Within r2SCAN, from the optical spectrum, TaSe3 (P21/m) (wavelength: 633, thickness: 10) is found to have a Drude plasma frequency of 0.97 eV. Cu16Li6Si7 (Fm-3m, No. 225) was studied in r2SCAN, from the optical spectrum, where its Drude plasma frequency equals 3.98 eV. Sn5Ba9Br16 (R-3m, No. 166) (wavelength: 555, thickness: 200) was studied in r2SCAN, from the optical spectrum, where its Drude plasma frequency equals 2.67 eV. YGeI (P-3m1, No. 164) was studied in r2SCAN, from the optical spectrum, where its Drude plasma frequency equals 3.25 eV. Within r2SCAN, from the optical spectrum, Ti3Mg3O2N4 (P-3m1, No. 164) is found to have a Drude plasma frequency of 2.71 eV. Within r2SCAN, from the optical spectrum, Th4Ca2P5 (P-3m1, No. 164) is found to have a Drude plasma frequency of 3.13 eV. Mg7Si2B10 (Pmn2_1, No. 31) was studied in r2SCAN, from the optical spectrum, where its Drude plasma frequency equals 4.23 eV. Within r2SCAN, from the optical spectrum, Al8Cu11Ni (R-3m, No. 166) is found to have a Drude plasma frequency of 7.19 eV.